With DFT (LDA), we obtain for Sr₂TeI₂ [No. 164] a lowest ω_opt(Γ) (< 0 if imaginary) of 47.23 cm⁻¹.

With DFT-PBEsol, we obtain for wurtzite gallium phosphide [No. 186] ((101̄0) in-plane biaxial strain of +1.5%, no out-of-plane cell relaxation) a lowest ω_opt(Γ) (< 0 if imaginary) of 77.48 cm⁻¹.

With DFT-PBEsol, we obtain for MgNi₂Nb [No. 123] a lowest ω_opt(Γ) (< 0 if imaginary) of 140.5 cm⁻¹.

Calculations on Rh₁₀ScZr [No. 12] (uniaxial strain ∥ [100]: -0.75%) with DFT-PBEsol yield a lowest ω_opt(Γ) (< 0 if imaginary) of 93.83 cm⁻¹.

Calculations on Al₃InP₂As₂ [No. 160] ((0001) in-plane biaxial strain of +2%, no out-of-plane cell relaxation) with DFT-PBEsol yield a lowest ω_opt(Γ) (< 0 if imaginary) of 52.53 cm⁻¹, a mean high-frequency relative permittivity of 9.834 and a n_avg (long-wavelength limit, mean over directions) of 3.136.

Calculations on Cs2AuBr [P4/mmm] with BEEF-vdW yield a lowest ω_opt(Γ) (< 0 if imaginary) of 31.41 cm⁻¹.

With SevenNet-0 (machine-learned potential), we obtain for PbAg₅ [No. 155] a lowest ω_opt(Γ) (< 0 if imaginary) of 38.25 cm⁻¹.

With rVV10, we obtain for Al₃Ga₅TeSe₇ [No. 156] (-2.25% equibiaxial strain in (0001)) a lowest ω_opt(Γ) (< 0 if imaginary) of 12.16 cm⁻¹.